## Al (space group Fm-3m, no. 225), uniaxial strain ⊥ (100), zero transverse strain
DFT-r2SCAN results
remark: past the first instability in r2SCAN
volume change (at 24% tensile strain): 24.0 %
volume change (at 27% tensile strain): 27.0 %
volume change (at 30% tensile strain): 30.0 %
volume change (at 33% tensile strain): 33.0 %
volume change (at 36% tensile strain): 36.0 %

## HfO2 (space group P21/c, no. 14), baddeleyite, a < b < c, β = 100°, uniaxial strain perpendicular to (010), transverse lattice vectors fixed
DFT-r2SCAN results
volume change (at 1.2% tensile strain): 1.2 %
volume change (at 3% tensile strain): 3.0 %
volume change (at 6% tensile strain): 6.0 %
volume change (at 7.5% tensile strain): 7.5 %
volume change (at 8.5% tensile strain): 8.5 %
volume change (at 9% tensile strain): 9.0 %

## SiO2 (space group P3121, no. 152), low-quartz structure, shear plane (10-11), shear direction [-12-10], all other stresses zero
DFT-r2SCAN results
remark: the indices depend on the axes' setting, which may be turned 180° about c from the usual one
volume change (at 21% shear strain): -6.6 %
volume change (at 24.5% shear strain): -7.9 %
volume change (at 28% shear strain): -8.9 %
volume change (at 31.5% shear strain): -9.5 %
volume change (at 33.2% shear strain): -9.4 %
volume change (at 35% shear strain): -9.4 %

## Si (space group Fd-3m, no. 227), ordered alloy with B substituting for 1 of 32 Si atoms, I-43m Si31B cell, zero net charge, [111] tensile loading, transverse and shear stresses relaxed
DFT-r2SCAN results
volume change (at 1% tensile strain): 0.6 %
volume change (at 2.5% tensile strain): 1.5 %
volume change (at 5% tensile strain): 3.2 %
volume change (at 7.5% tensile strain): 5.0 %
volume change (at 10% tensile strain): 6.9 %
volume change (at 12.5% tensile strain): 8.9 %

## NiAl (space group Pm-3m, no. 221), fully relaxed (123)[-1-11] shear deformation
DFT-r2SCAN results
volume change (at 1.4% shear strain): 0.0 %
volume change (at 3.5% shear strain): 0.1 %
volume change (at 7% shear strain): 0.2 %
volume change (at 10.5% shear strain): 0.3 %
volume change (at 14% shear strain): 0.5 %
volume change (at 17.5% shear strain): 0.7 %

## GaAs (space group F-43m, no. 216), stretched along [100], otherwise unconstrained
DFT-r2SCAN results
volume change (at 30% tensile strain): 17.2 %
volume change (at 32.5% tensile strain): 18.3 %
volume change (at 35% tensile strain): 18.8 %

## C (space group Fd-3m, no. 227), uniaxial tension along [111] superimposed on a constant hydrostatic pressure of 8 GPa, other stress components relaxed, stress and strain relative to the hydrostatic state
DFT-r2SCAN results
volume change (at 1% tensile strain): 0.9 %
volume change (at 2.5% tensile strain): 2.3 %
volume change (at 5% tensile strain): 4.5 %
volume change (at 7.5% tensile strain): 6.8 %
volume change (at 10% tensile strain): 9.1 %
volume change (at 12.5% tensile strain): 11.4 %

## Ta (space group Im-3m, no. 229), uniaxial tension along [100] superimposed on a constant hydrostatic pressure of 4 GPa, other stress components relaxed, stress and strain relative to the hydrostatic state
DFT-r2SCAN results
volume change (at 15% tensile strain): 3.9 %
volume change (at 16.5% tensile strain): 4.2 %
volume change (at 17.5% tensile strain): 4.3 %
volume change (at 18.1% tensile strain): 4.4 %
volume change (at 18.8% tensile strain): 4.4 %
volume change (at 20% tensile strain): 4.5 %